Simulation summary

Compound & Space group & Case & Method & 300 K Seebeck coefficient when doped to 1e+18 carriers per cubic centimeter [μV/K] & 300 K Seebeck coefficient when doped to 1e+19 carriers per cubic centimeter [μV/K] & 300 K Seebeck coefficient when doped to 1e+20 carriers per cubic centimeter [μV/K] & 300 K Seebeck coefficient when doped to 1e+21 carriers per cubic centimeter [μV/K] \\
\hline
TeSe$_{3}$O & P1, no. 1 & valence-band holes & HSE06 + spin-orbit coupling & 606 & 410 & 226 & 78 \\